First-principles data

BaSiCl6 [Fm-3m, #225] / GGA-PBEsol (remark: doubtful) / hole effective mass mh* harmonically averaged over directions 2.805 mₑ
KRbCl2F12 [R-3, #148], biaxially strained by -2% in the (11-20) plane / GGA-PBEsol / hole effective mass mh* harmonically averaged over directions 4.238 mₑ / E_strained − E_unstrained 2.461 meV per atom / average in-plane stress (σxx + σyy)/2 (tensile > 0) -0.796 GPa
TiCaAs2O8 [C2/m, #12] / GGA-PBEsol (remark: doubtful) / hole effective mass mh* harmonically averaged over directions 3.074 mₑ
magnesium orthogermanate [Cmc21, #36], using the Mg2SiO4 cell parameters / GGA-PBEsol (remark: doubtful) / hole effective mass mh* harmonically averaged over directions 1.312 mₑ
H3Se2 [P1, #1], at 4 gigapascals / rev-vdW-DF2 / hole effective mass mh* harmonically averaged over directions 0.716 mₑ
BiAs5Se6Te3 [P3m1, #156] / optB88-vdW / hole effective mass mh* harmonically averaged over directions 0.386 mₑ
fcc argon [Fm-3m, #225] / HSEsol (remark: doubtful: the result may owe much to the strain of another method's geometry) / hole effective mass mh* harmonically averaged over directions 3.741 mₑ
AlIn4AgSe8 [P-42m, #111] / HSE03 (remark: doubtful) / hole effective mass mh* harmonically averaged over directions 0.996 mₑ